Computed values

a-InGaZnO4, O atom (bonded to 3 In and 1 Ga; to 3 In without the defect; 2.75 Å from the defect) at an O vacancy holding one H (charge -1; as H on metal; the missing O was bonded to 2 In and 1 Ga; nearest metals Ga at 2.1 Å, Ga at 2.3 Å, In at 2.6 Å, In at 2.8 Å and In at 3.5 Å) | r2SCAN (remark: not checked against measurements; a learned potential made the glass; it may ionize in a larger cell; metals trap two of the electrons, and in HSE06 such forms are almost never as stable as charge +1; without the cell's charged background, about 0.2 eV higher per unit of positive charge; with the core hole its sign may differ) | initial-state chemical shift of the O 1s binding energy from its mean in the defect-free film 0.24 eV | O 1s binding energy shift in the initial-state approximation, relative to the same atom without the defect 0.62 eV
amorphous In-Ga-Zn-O (In:Ga:Zn = 1:3:2), O atom (bonded to 2 In and 2 Ga; 3.96 Å from the defect) at an O vacancy (charge 0; the missing O was bonded to 2 Ga and 1 Zn; nearest metals Ga at 1.5 Å, Ga at 1.8 Å, Zn at 2.7 Å, Ga at 3.4 Å and Zn at 3.5 Å) | r2SCAN (remark: not checked against measurements; a learned potential made the glass; with the core hole its sign may differ) | initial-state chemical shift of the O 1s binding energy from its mean in the defect-free film 0.81 eV | O 1s binding energy shift in the initial-state approximation, relative to the same atom without the defect -0.04 eV
amorphous In-Ga-Zn-O (In:Ga:Zn = 5:1:6), O atom (bonded to 2 In and 2 Zn; to 2 In and 1 Zn without the defect; 3.82 Å from the defect) at an O vacancy holding one H (charge -1; as H on metal; the missing O was bonded to 2 In and 2 Zn; nearest metals In at 1.6 Å, In at 1.9 Å, In at 2.5 Å, Zn at 2.5 Å and Zn at 2.8 Å) | r2SCAN (remark: not checked against measurements; a learned potential made the glass; it may ionize in a larger cell; metals trap two of the electrons, and in HSE06 such forms are almost never as stable as charge +1; includes a lasting rearrangement of the glass; without the cell's charged background, about 0.2 eV higher per unit of positive charge; with the core hole its sign may differ) | initial-state chemical shift of the O 1s binding energy from its mean in the defect-free film -0.18 eV | O 1s binding energy shift in the initial-state approximation, relative to the same atom without the defect 0.03 eV
amorphous In-Ga-O with In:Ga = 1:1, O atom (bonded to 3 In and 1 Ga; 3.01 Å from the defect) at an O vacancy (charge 0; the missing O was bonded to 1 In and 3 Ga; nearest metals In at 1.5 Å, Ga at 1.6 Å, Ga at 2.7 Å, Ga at 2.7 Å and Ga at 3.1 Å) | r2SCAN (remark: not checked against measurements; a learned potential made the glass; includes a lasting rearrangement of the glass; with the core hole its sign may differ) | initial-state chemical shift of the O 1s binding energy from its mean in the defect-free film 0.59 eV | O 1s binding energy shift in the initial-state approximation, relative to the same atom without the defect -0.16 eV
amorphous In-Ga-Zn-O (In:Ga:Zn = 1:1:4), O atom (bonded to 4 Zn; 3.17 Å from the defect) at an O vacancy holding two H (charge +2; as one H on metal and a hydroxyl; the missing O was bonded to 1 Ga and 2 Zn; nearest metals Ga at 1.8 Å, Zn at 1.9 Å, Zn at 2.9 Å, Ga at 3.3 Å and Zn at 3.4 Å) | r2SCAN (remark: not checked against measurements; a learned potential made the glass; without the cell's charged background, about 0.2 eV higher per unit of positive charge; with the core hole its sign may differ) | initial-state chemical shift of the O 1s binding energy from its mean in the defect-free film 0.10 eV | O 1s binding energy shift in the initial-state approximation, relative to the same atom without the defect 0.09 eV
amorphous In-Ga-O with In:Ga = 1:2, O atom (bonded to 2 In and 2 Ga; 3.77 Å from the defect) at interstitial H (charge +1; as a hydroxyl; nearest metals Ga at 2.4 Å, Ga at 2.4 Å, Ga at 2.7 Å, Ga at 2.8 Å and Ga at 3.0 Å) | r2SCAN (remark: not checked against measurements; a learned potential made the glass; includes a lasting rearrangement of the glass; without the cell's charged background, about 0.2 eV higher per unit of positive charge; with the core hole its sign may differ) | initial-state chemical shift of the O 1s binding energy from its mean in the defect-free film -0.29 eV | O 1s binding energy shift in the initial-state approximation, relative to the same atom without the defect -0.43 eV
amorphous In-Ga-Zn oxide (In:Ga:Zn = 1:2:1), O atom (bonded to 1 In and 2 Ga; 3.27 Å from the defect) at an O vacancy (charge 0; the missing O was bonded to 2 Ga and 1 Zn; nearest metals Zn at 1.6 Å, Ga at 1.6 Å, Ga at 1.6 Å, Ga at 3.1 Å and Ga at 3.3 Å) | r2SCAN (remark: not checked against measurements; a learned potential made the glass; with the core hole its sign may differ) | initial-state chemical shift of the O 1s binding energy from its mean in the defect-free film -0.15 eV | O 1s binding energy shift in the initial-state approximation, relative to the same atom without the defect 0.02 eV
amorphous In-Zn-O with In:Zn = 1:2, O atom (bonded to 4 In; 3.68 Å from the defect) at interstitial H (charge -1; as a hydroxyl; nearest metals Zn at 2.3 Å, Zn at 2.4 Å, Zn at 2.5 Å, In at 2.8 Å and Zn at 3.0 Å) | r2SCAN (remark: not checked against measurements; a learned potential made the glass; metals trap two of the electrons, and in HSE06 such forms are almost never as stable as charge +1; without the cell's charged background, about 0.2 eV higher per unit of positive charge; with the core hole its sign may differ) | initial-state chemical shift of the O 1s binding energy from its mean in the defect-free film -0.48 eV | O 1s binding energy shift in the initial-state approximation, relative to the same atom without the defect -0.04 eV